tetragonal TiSrO3 (No. 140), Au(Ti), net spin 0 μB at charge +1 and 1 μB at charge 0; HISS (remark: one charge is never the lowest (negative U); depends on the cell's size; may include a distortion of the host itself; this method missed its lab check); transition level above valence band (+1/0): 2.34 eV; transition level below conduction band (+1/0): 1.72 eV
amorphous Ta2O5 with 4.7 OH per nm², N atom (in C4H14N2OZr; bonded to 2 C and Zr; accepting an H bond from O) of the adsorbed product of the step O-Zr(NMe2)3* + H2O → O-Zr(NMe2)2(OH)* + HNMe2 (earlier: Zr(NMe2)4 binds at O-H and loses NMe2 as HNMe2), coverage 0.79 per nm²; r²SCAN ΔSCF on r²SCAN+rVV10 geometries (remark: its lab check passed, but had no case like this; one small patch, and a learned potential made the glass; the surface is metastable, as it has a lower form; one NMe2 had taken a further hydrogen beforehand, which the equation doesn't show; the product may have lower forms); core-level N 1s binding energy (from the vacuum level of the adsorbate-free surface, calibrated to one measured line): 402.94 eV
4H-SiC (P63mc) doped with titanium to 3.0×10²¹ cm⁻³ (6.25% of the silicon sites), periodic array of neutral dopants, site beside 4 C (quasi-cubic), at the undoped r2SCAN lattice, site symmetry 3m, no spin-orbit coupling; LAK on r²SCAN geometries (remark: the same calculation in HSE06 missed its lab check; another form is close in energy, and other methods may prefer it; other states lie between the host-like edges); calculated change in the band gap on doping (between the host-like band edges): 0.111 eV
hydroxylated m-ZrO2(001) [7.5 bridging OH nm⁻², 5.6 OH nm⁻² → Cl], reaction OH(surface) + HCl(g) → Cl(surface) + H2O(g), 1.07 nm² cell; rev-vdW-DF2//r²SCAN+rVV10 (remark: not checked against measurements); mean reaction energy (from zero up to this coverage): 0.05 eV; mean reaction energy (from 3.7 per nm² up to this coverage): 0.16 eV
Si3N4, knocked-on nitrogen atom, β-Si3N4 structure, on a threefold axis, bonded to 3 Si, 182-atom cell at 0 K, kicked about 3° off the line of one of its bonds, towards that neighbour, 3° from pointing at a bonded neighbour, 87° from the c axis, on a line that passes 0.1 Å from the Si atom 1.7 Å ahead; r²SCAN molecular dynamics; greatest kinetic energy of any other atom (after a recoil of 11.9 eV): 6.2 eV; greatest kinetic energy of any other atom (after a recoil of 14.3 eV): 7.9 eV; greatest kinetic energy of any other atom (after a recoil of 17.2 eV): 9.8 eV; greatest kinetic energy of any other atom (after a recoil of 20.6 eV): 12.1 eV; greatest kinetic energy of any other atom (after a recoil of 24.8 eV): 15.2 eV; greatest kinetic energy of any other atom (after a recoil of 29.7 eV): 18.7 eV
B1 MgO, Sc(Mg)–B(Mg) complex, in its lowest form at each charge; HSE06 (remark: not checked against measurements); relaxation volume (charge 0): 10.9 Å³; slope of the formation energy with tensile biaxial strain in the (001) plane (charge 0, minimum over orientations): -199 meV/%; slope of the formation energy with tensile biaxial strain in the (001) plane (charge 0, maximum over orientations): -75 meV/%; slope of the formation energy with tensile strain under uniaxial stress along [110] (charge 0, minimum over orientations): -168 meV/%; slope of the formation energy with tensile strain under uniaxial stress along [110] (charge 0, maximum over orientations): 18 meV/%
fluorinated β-Ga2O3(010) with 11.6 F/nm², ligand transfer F* + Si(CH3)3(NMe2) → NMe2* + SiF(CH3)3, which hands NMe2 to a top Ga atom (originally bonded to 3 F and 2 O), 1.37 nm² cell; r²SCAN+rVV10 (remark: the surface is metastable, as it has a lower form); N-Ga distance at the transition state (a bond that the reaction forms): 1.92 Å; Si-F distance at the transition state (a bond that the reaction forms): 1.79 Å; Si-N distance at the transition state (a bond that the reaction breaks): 2.59 Å; F-Ga distance at the transition state (a bond that the reaction breaks, shorter of two): 1.89 Å; F-Ga distance at the transition state (a bond that the reaction breaks, longer of two): 2.87 Å; lower bound on the transition state's imaginary frequency: 82 cm-1
the reaction Rh(CH2CHCH2)2* + H* → Rh(CH2CHCH2)* + CH3CHCH2* on Rh(100); optB88-vdW//rev-vdW-DF2 (remark: this method puts whole depositions too far uphill); reaction energy (each species adsorbed separately): 0.20 eV
HfZrO4 (Pc), Au on Hf's site, polar orthorhombic phase, Hf and Zr in alternate (001) planes, charge -2, spin 1/2, about C1 symmetry, nucleus: O with 2 Zr at 2.13 to 2.19 Å, 1 Hf at 2.20 Å and 1 Au at 2.22 Å, 2.22 Å from the atom with the most spin; HSE06; net p spin on the atom (in its PAW sphere): 0.072 electrons
amorphous indium gallium oxide with an atomic In:Ga ratio of 2:1, O atom (bonded to 2 In and 2 Ga; 3.04 Å from the defect) at interstitial H (charge +1; as a hydroxyl; nearest metals In at 2.4 Å, In at 2.4 Å, In at 2.7 Å, Ga at 2.7 Å and Ga at 2.9 Å); r2SCAN (remark: not checked against measurements; a learned potential made the glass; without the cell's charged background, about 0.2 eV higher per unit of positive charge; with the core hole its sign may differ); initial-state O 1s binding-energy shift (relative to its element's mean in the defect-free film): 0.25 eV; initial-state O 1s binding-energy shift (relative to the same atom without the defect): -0.01 eV
amorphous Ga-Zn oxide (Ga:Zn = 1:1), O atom (bonded to 2 Ga and 2 Zn; 3.38 Å from the defect) at an O vacancy with one H 2.5 Å away (charge -1; as H on metal; the missing O was bonded to 1 Ga and 2 Zn; the metals nearest to the vacant site are Ga at 1.6 Å, Zn at 1.7 Å, Zn at 2.2 Å, Ga at 2.9 Å and Ga at 3.3 Å); LAK on r²SCAN geometries (remark: such values missed their lab check; a learned potential made the glass; metals trap two of the electrons); quadrupole coupling C_Q of ¹⁷O: -4.17 MHz
fluorinated α-phase Al2O3(0001) with 10.2 F per square nanometre, ligand transfer F* + GeCl4 → Cl* + GeFCl3, which hands Cl to a top Al atom (originally bonded to 2 O and 2 F), 1.37 nm² cell; HSE06-D3(BJ)//r²SCAN+rVV10 (remark: not checked against measurements; the starting site has a lower form); energy of the most strongly bound state found (relative to the separated reactants): -0.64 eV; reaction energy (from the most strongly bound state found to the separated products): 0.90 eV
boundary diffusion of In in hcp Ru along the (10-12)[1-210] symmetric tilt boundary; r2SCAN (remark: this method missed its lab check); activation energy including any defect formation (along [1-210]): 3.60 eV; activation energy including any defect formation (along [10-1-1]): 4.26 eV; activation energy in the easiest direction minus the bulk's: -1.17 eV; activation energy in the easiest direction minus the bulk's, plus the segregation energy: -1.84 eV
the gas-phase dissociative ionization e⁻ + SnF4(AsH3) → SnF4⁺ + AsH3 + 2 e⁻; CCSD(T)//ωB97X-D3(BJ) (remark: not checked against measurements); thermochemical threshold energy at 0 K: 14.74 eV
bare CoSi2(111) slab whose topmost trilayer is Si–Co–Si, Nb atom (in Cl3Nb; bonded to 3 Cl, and to 4 Si and 3 Co of the surface) of reacted NbCl5 (split into Cl3Nb (on Co and Si) and 2 × Cl (on Si)), coverage 0.91 per nm²; PBEsol ΔSCF on r²SCAN+rVV10 geometries (remark: not checked against measurements; other products may be lower; less sure for a transition metal in a compound); core-level Nb 3d5/2 binding-energy shift (relative to Nb bonded to 5 Cl in gaseous NbCl5, after adding the adsorbate-free surface's work function): -5.28 eV
rearranged amorphous HfO2 with F, recoil ejection of HfF from the surface, kick along the outward normal to the group HfF as a whole with ligands that it shared with its neighbours, which has 4 Hf-O, 2 Hf-F and 1 F-Hf bonds to the surface and whose Hf lies 3.49 Å below the highest atom, 1.19 nm² cell at 0 K, one trajectory after a recoil of 26.12 eV, the departing fragment being the kicked atoms with any ligands that hung on them, less any that have broken away; r²SCAN molecular dynamics (remark: a learned potential made the glass); magnetic moment within the departing fragment's atomic spheres (at 231.98 fs): 0.00 μB; magnetic moment within the departing fragment's atomic spheres (at 260.64 fs): 0.00 μB; magnetic moment within the departing fragment's atomic spheres (at 292.29 fs): 0.01 μB